Simulation summary

## Mg3IrCu2 (space group P-3m1), Fe substituting for Cu (site 3 of 3), 1 in 12
r2SCAN+rVV10 results
remark: doubtful
density of states within about 0.4 eV of the Fermi level: 0.343 states/eV per atom

## Ca₂Zn₃Ge (space group #26), (110) slab, slab thickness = 11.4 Å
HISS results
work function: 4.36 eV

## MgScCuZn (space group #216), (110) slab, slab thickness = 6.8 Å
v2-sregTM results
work function: 3.95 eV

## Ag2ZnSiS4 (space group Pc), Sb substituting for S (site 2 of 4), 1 in 16
MACE-MPA-0 (machine-learned potential) results
substitution energy: 1.79 eV

## galena (PbS) (space group Fm-3m), Nb substituting for Pb, 1 in 16
r2SCAN results
substitution energy: 1.05 eV

## Ag₂SnTe₃ (space group #36), (100) slab, slab thickness = 20.2 Å
r2SCAN+D3(BJ) results
ionization potential: 4.92 eV

## Cu2Al3 (space group P-3m1), Sc substituting for Cu, 1 in 18
AM05 results
density of states within about 0.4 eV of the Fermi level: 0.331 states/eV per atom

## Pb₄SnSe₂Te₃ (space group #12), (010) slab, slab thickness = 8.9 Å
r2SCAN results
calculated smallest direct gap: 1.246 eV